Computed values

1.6 µm of AlGa3As2P2, doped to 1e15 cm⁻³ was studied in PBEsol, where its energy above the binaries equals 17.3 meV per atom.
palladium diphosphide in Pa-3, #205 was studied in r²SCAN, where its calculated band gap equals 0.17 eV. In the lab, PdP2 (C2/c) shows a band gap of 0.65 eV.
B$_{6}$Dy$_{2}$Ni$_{3}$ in Cmmm, #65 was studied in r²SCAN (remark: 4f moments left out; the magnetic order is undecided), where its magnetic moment equals 0.05 μB/atom.
BaIn$_{5}$Y$_{4}$ in P4/mmm, #123 was studied in PBE, where its density equals 6.15 g/cm³, its energy above competing phases equals 12 meV/atom, its cohesive energy equals 3.50 eV/atom and its states at Fermi level equals 0.64 per eV per atom.
Within r²SCAN, L12 zirconium trialuminide is found to have a density of 4.19 g/cm³, an energy above competing phases of 24 meV/atom, a cohesive energy of 4.62 eV/atom and a states at Fermi level of 0.42 per eV per atom. Measurements on ZrAl3 (tetragonal, I4/mmm) find a density of 4.1 g/cm³.
Within r²SCAN, SnNbS2 in P63/mmc is found to have a magnetic moment of 0.00 μB/atom.
Within r²SCAN, CuLaSe$_{2}$ in P2$_{1}$/c, #14 is found to have a density of 6.42 g/cm³, an energy above competing phases of -17 meV/atom and a cohesive energy of 4.77 eV/atom. In the lab, CuLaSe2 (P21/c) shows a density of 6.65 g/cm³ (monoclinic, X-ray).
Within r2SCAN+rVV10, the (001) facet of Pd$_{2}$Si$_{2}$Sr in I4/mmm, #139 is found to have a work function of 1.72 eV.